We ran WC on tetragonal Pb2Ca2Sb2Se [I4/mmm, #139] and found that its formation energy is -0.6 eV/atom. We ran SevenNet-l3i5 (machine-learned potential) on monoclinic Ca2ZnSb2 [C2/m, #12] and found that its formation energy is -0.7 eV/atom. We ran OFR2 on 2H-tantalum ditelluride [P63/mmc, #194] (remark: doubtful: it includes the strain energy of another functional's geometry) and found that its formation energy is -0.4 eV/atom. When trigonal Au5Ag4Sb [P3m1, #156] is calculated with HSE06 hybrid DFT (remark: doubtful: it includes the strain energy of another functional's geometry), the formation energy is 0.1 eV/atom. When monoclinic Au2GaS3 [Cc, #9] is calculated with r2SCAN meta-GGA, the formation energy is -0.3 eV/atom. When tetragonal NbRh8 [I4/mmm, #139] is calculated with vdW-DF2 (remark: doubtful: it includes the strain energy of another functional's geometry), the formation energy is -0.1 eV/atom. When orthorhombic PbWO3 [Cmmm, #65] is calculated with RPA@r2SCAN (remark: doubtful: it includes the strain energy of another functional's geometry), the formation energy is -1.6 eV/atom. We ran HSE06 hybrid DFT on orthorhombic LaRuSi2 [Cmcm, #63] (remark: doubtful: it includes the strain energy of another functional's geometry) and found that its formation energy is -0.9 eV/atom. We ran HSE06 hybrid DFT on cubic Hf4BC3 [Pm-3m, #221] (remark: doubtful: it includes the strain energy of another functional's geometry) and found that its formation energy is -0.9 eV/atom. We ran r2SCAN meta-GGA on monoclinic Ti2Ni7 [C2/m, #12] and found that its formation energy is -0.3 eV/atom. We ran r2SCAN-L on tetragonal W2RuPt [P4/mmm, #123] and found that its formation energy is -0.1 eV/atom. We ran r2SCAN meta-GGA on Ti3Ru [Pm-3n] and found that its formation energy is -0.3 eV/atom.